With r2SCAN, we obtain for a Ga atom (bonded to 4 O; 2.94 Å from the defect) at interstitial H (charge -1; as H on metal; nearest metals Ga at 1.6 Å, In at 2.0 Å, Ga at 2.9 Å, Ga at 3.1 Å and Ga at 3.1 Å) in amorphous InGaZnO4 of low density (5.24 g/cm³) (remark: not checked against measurements; a learned potential made the glass; usually not the lowest form at this charge; without the cell's charged background, about 0.2 eV higher per unit of positive charge; with the core hole its sign may differ) an initial-state ΔBE(Ga 1s) vs. the Ga mean in the defect-free film of -0.04 eV and a Ga 1s binding energy shift in the initial-state approximation, relative to the same atom without the defect of -0.08 eV.

Calculations on a Ga atom (bonded to 5 O; 3.44 Å from the defect) at an O vacancy holding two H (charge 0; as two H on metals; the missing O was bonded to 3 Ga; nearest metals Ga at 1.8 Å, Ga at 1.8 Å, Ga at 2.5 Å, Ga at 3.1 Å and Ga at 3.5 Å) in am-Ga2O3 with r2SCAN (remark: not checked against measurements; a learned potential made the glass; with the core hole its sign may differ) yield an initial-state ΔBE(Ga 1s) vs. the Ga mean in the defect-free film of -0.17 eV and a Ga 1s binding energy shift in the initial-state approximation, relative to the same atom without the defect of 0.07 eV.

Calculations on a Ga atom (bonded to 4 O; 3.34 Å from the defect) at interstitial H (charge -1; as a hydroxyl; nearest metals In at 2.7 Å, In at 2.7 Å, Ga at 2.9 Å, In at 3.0 Å and In at 3.0 Å) in a-In-Ga-O (cation ratio In:Ga = 1:1) with r2SCAN (remark: not checked against measurements; a learned potential made the glass; metals trap two of the electrons, and in HSE06 such forms are almost never as stable as charge +1; without the cell's charged background, about 0.2 eV higher per unit of positive charge; with the core hole its sign may differ) yield an initial-state ΔBE(Ga 1s) vs. the Ga mean in the defect-free film of 0.03 eV and a Ga 1s binding energy shift in the initial-state approximation, relative to the same atom without the defect of 0.10 eV.